First-principles data

[PET-OMat-S (machine-learned potential)] Cd4HgS5 (space group R3m): min. optical phonon freq. at Γ (imag. as negative) = 24.27 cm-1, mean phonon thermal conductivity κ_ph at a temperature of 300 K = 3.349 W/m-K, 300 K lattice thermal conductivity (LTC) transverse to the c axis = 4.067 W/m-K, lattice thermal conductivity parallel to c (300 K) = 1.914 W/m-K, mean phonon thermal conductivity κ_ph at room temperature, excluding phonon-isotope scattering = 3.445 W/m-K
[HSE06 hybrid DFT] Ba2Zn2O2SeTe (space group P3m1): calculated direct gap E_g,dir = 1.951 eV
[r2SCAN meta-GGA] Al5As3P2 (space group I-4m2), -2% biaxial strain in the (110) plane: strain energy per atom = 7.246 meV atom⁻¹, mean in-plane stress σ_∥ (positive = tensile) = -2.708 GPa
[r2SCAN meta-GGA] BaCu2S3SeSn (space group P1): cell volume per atom = 24.9 Å³ per atom
[r2SCAN meta-GGA] As2AuCs4Cu (space group C2/m), at 2 GPa (remark: without LO-TO splitting): ω_max(Γ) = 276 cm-1
[DFT-LDA] BaN2 (space group I4/mmm), on the lattice of SrN2: density of states within about 0.2 eV of the Fermi energy = 0.445 states/eV per atom, Fermi velocity averaged over the Fermi surface = 7.023 10⁵ m/s
[HSE06 hybrid DFT] LiLa2RuO6 (space group C2/m) (remark: not the ground state): ΔE_f = -2.54 eV/atom
[DFT (PBEsol)] WPt2Ni (space group I4/mmm): density of states within about 0.2 eV of the Fermi energy = 0.688 states/eV per atom, Fermi velocity averaged over the Fermi surface = 3.488 10⁵ m/s, G_VRH = 129.4 GPa, Young's modulus (Voigt–Reuss–Hill average) = 340.5 GPa, second-order elastic constant C11 = 403.4 GPa, second-order elastic constant C12 = 266.2 GPa
[DFT (PBEsol)] AlGa2InP4 (space group P-4m2), +1% biaxial strain in the (001) plane: calculated direct gap E_g,dir = 1.303 eV
[DFT (PBEsol)] N3W2Zr (space group Cm): min. optical phonon freq. at Γ (imag. as negative) = 160.9 cm-1, λ_e-ph = 0.649, electron mean free path λ (300 K) = 4.372 nm
[DFT (PBEsol)] Sc2RuAg2 (space group I4/mmm): length of lattice vector a = 3.298 angstrom, c lattice constant = 15.82 angstrom, density = 7.851 g cm⁻³, average nearest-neighbor distance ⟨d_NN⟩ = 2.783 angstrom, average distance between Ru and its 8 nearest neighbours = 2.770 angstrom
[HSE06 hybrid DFT] Al2As6BGa3 (space group P3m1), -0.8% biaxial strain in the (0001) plane: calculated direct gap E_g,dir = 0.741 eV, strain energy per atom = 1.536 meV atom⁻¹, mean in-plane stress σ_∥ (positive = tensile) = -1.456 GPa